Calculated properties

Compound  Space group  Method  Result
SnPd₆Po₂  I4mm, no. 107  DFT (r2SCAN)  magnetization M 0.0 μB/atom
K2GeO3  Cmc21  DFT (PBEsol)  calculated energy band gap 3.2 eV
hafnium triselenide (HfSe₃)  P2₁/m, no. 11  r²SCAN+D4  theoretical density 7.21 g/cc; energy above the convex hull of competing phases -7 meV per atom
Ba₃GeTe  Pnma, no. 62  DFT (r2SCAN)  average volume per atom 43 A^3/atom
Cu₇Sb  P6̄m2, no. 187  DFT (r2SCAN)  magnetization M 0.0 μB/atom
Tl2BaTe2  R-3m  r²SCAN+rVV10  magnetization M 0.0 μB/atom
MgInGaS4  I-4  hybrid DFT (HSE06)  calculated energy band gap 3.4 eV
TlCsTe  P3m1, no. 156  r²SCAN+rVV10  theoretical density 5.82 g/cc; energy above the convex hull of competing phases 8 meV per atom; E_coh per atom 2.66 eV/atom